According to SevenNet-0 (machine-learned potential), MgHfTiO5 (#38) (under biaxial strain of -3% in the (100) plane) has an energy relative to the unstrained cell of 23.43 meV/atom and a mean in-plane stress, positive in tension of -10.25 GPa.

At the PBE level, Sn3Ge4Te7 (#12) (under biaxial strain of -3% in the (010) plane) shows an energy relative to the unstrained cell of 17.90 meV/atom and a mean in-plane stress, positive in tension of -3.366 GPa.

According to PBE, KNaPt4Se3S3 (Cm) (-1.6% biaxial strain in the (001) plane) has an energy relative to the unstrained cell of 4.048 meV/atom and a mean in-plane stress, positive in tension of -1.583 GPa.

At the PBEsol level, BaPbHfZrO6 (#47) (+3% (001) biaxial strain, out-of-plane dimension fixed) shows an energy relative to the unstrained cell of 28.87 meV/atom and a mean in-plane stress, positive in tension of 10.31 GPa.

At the PBE level, LiLaTiO4 (#129) (under biaxial strain of -0.75% in the (001) plane) shows an energy relative to the unstrained cell of 0.643 meV/atom and a mean in-plane stress, positive in tension of -1.040 GPa.

At the PBEsol level, SnHfSiO6 (#3) (+2% uniaxial deformation along [010]) shows an energy relative to the unstrained cell of 0.986 meV/atom and a uniaxial stress, positive in tension of 0.810 GPa.

At the PBEsol level, K2Sb2Al2O7 (P-3m1) (+3.6% shear strain between [1-100] and [0001]) shows an energy relative to the unstrained cell of 0.614 meV/atom and a shear stress of 0.324 GPa.

According to PET-OMat-S (machine-learned potential), lithium nitridoferrate(III) (#72) (-2.4% uniaxial deformation along [010]) has an energy relative to the unstrained cell of 3.536 meV/atom and a uniaxial stress, positive in tension of -5.226 GPa.

According to PBEsol, Al3P2As (#21) (under biaxial strain of +1.6% in the (001) plane) has an energy relative to the unstrained cell of 3.844 meV/atom and a mean in-plane stress, positive in tension of 1.814 GPa.

At the PBEsol level, ordered W0.75Mo0.25O3 (#25) (under biaxial strain of -0.8% in the (001) plane) shows an energy relative to the unstrained cell of 2.456 meV/atom and a mean in-plane stress, positive in tension of -3.441 GPa.

According to r²SCAN+D3(BJ), ordered In0.375Ga0.625Te0.375Se0.625 (#156) (under biaxial strain of +1.6% in the (11-20) plane) has an energy relative to the unstrained cell of 2.198 meV/atom and a mean in-plane stress, positive in tension of 0.876 GPa.

According to revPBE+D3(BJ)-ATM, h-ScN (P63/mmc) (-1% uniaxial strain along [0001]) has an energy relative to the unstrained cell of 1.436 meV/atom and a uniaxial stress, positive in tension of -3.561 GPa.